First-principles data

PET-OMAD-S (machine-learned potential) run on LiAu2Sb2 (I4/mmm, #139) finished: ΔHf = -0.06 eV per atom